Computed values

| crystal | space group | case | method | remark | result | experiment |
|---|---|---|---|---|---|---|
| Cu6PtGa | P4/mmm | -2% biaxial strain in the (110) plane | MACE-MPA-0 (machine-learned potential) | - | volume 12.6 Å^3/atom | - |
| YAlN2 | P4/mmm | - | MACE-MPA-0 (machine-learned potential) | - | Hill-averaged shear modulus G$_{H}$ 111.4 GPa; isotropic Young's modulus in the Voigt–Reuss–Hill (VRH) scheme 273.9 GPa; elastic stiffness c11 343.3 GPa; elastic stiffness c12 68.71 GPa; elastic stiffness c13 101.7 GPa; elastic stiffness c33 287.6 GPa | - |
| Ba$_{2}$ZrPbO$_{6}$ | P4/mmm | (001) biaxial strain, ε = -1.5% | PBEsol | - | calculated band gap 0.22 eV | - |
| GeSi5C6 | P3m1 | - | PBEsol | - | volume 10.6 Å^3/atom | - |
| Na$_{2}$MnSnTe$_{4}$ | Cm | shear strain of +3.6% between the [010] and [100] directions | PBE | - | average nearest-neighbor distance ⟨d$_{NN}$⟩ 2.931 Å; shortest bond length from Te to its first coordination sphere 2.789 Å; d$_{max}$ from Te to its first coordination shell 3.496 Å | - |
| CoNiSi4 | C2/m | - | PBE | - | D$_{calc}$ 4.902 g/cm^3; average nearest-neighbor distance ⟨d$_{NN}$⟩ 2.313 Å; a 12.61 Å; unit cell dimension b 3.800 Å; unit cell dimension c 6.601 Å; ∠(a, c) of the conventional cell 99.97 degrees | - |
| TaWNbP$_{3}$ | Cm | - | PET-OMAD-S (machine-learned potential) | - | lowest zone-centre optic mode frequency (negative when imaginary) 113.2 1/cm | - |
| AsF$_{5}$ | I4/m | - | PET-OMat-S+D3(BJ) (machine-learned potential) | - | Hill-averaged shear modulus G$_{H}$ 12.99 GPa; isotropic Young's modulus in the Voigt–Reuss–Hill (VRH) scheme 31.74 GPa; elastic stiffness c11 12.25 GPa; elastic stiffness c12 8.05 GPa; elastic stiffness c13 4.83 GPa; elastic stiffness c33 192.5 GPa | - |
| Pd$_{3}$Sn | Pm-3m | with the lattice vectors of Ti$_{3}$Sn | PBE | doubtful: differences from other cells or methods may come from unequal k-meshes, smearings or other settings | bulk elastic modulus 85 GPa | - |
| Bi$_{2}$SeTe$_{2}$ | - | nanosheet | PBEsol | - | valence band maximum below the vacuum level 5.42 eV | - |
| Nb2TiN3 | I4/mmm | - | PBEsol | - | E$_{f}$ -1.46 eV atom⁻¹ | - |
| hexagonal-diamond Ge | - | - | GFN1-xTB (tight binding) | - | Hill-averaged shear modulus G$_{H}$ 30.96 GPa; isotropic Young's modulus in the Voigt–Reuss–Hill (VRH) scheme 80.94 GPa; elastic stiffness c11 114.5 GPa; elastic stiffness c12 55.38 GPa; elastic stiffness c13 40.53 GPa; elastic stiffness c33 127.0 GPa | Ge (Fd-3m): shear modulus 52 GPa (300 K), Young's modulus 132 GPa |
| Cd$_{4}$S$_{3}$Te | Amm2 | (010) biaxial strain, ε = +1% | PBE | - | d$_{max}$ from S to its first coordination shell 2.644 Å; strain perpendicular to the (010) plane -0.904 % | - |
| Pd2CoNiTi2Si2 | Pm | - | LAK | doubtful: it includes the strain energy of another functional's geometry | E$_{f}$ -0.18 eV atom⁻¹ | - |
| SnWO$_{5}$ | I4mm | - | PBE | - | E$_{f}$ -1.72 eV atom⁻¹ | - |
| Cu$_{2}$TaNbS$_{6}$ | Pmc2$_{1}$ | - | PET-OMAD-S (machine-learned potential) | - | E$_{f}$ -0.81 eV atom⁻¹ | - |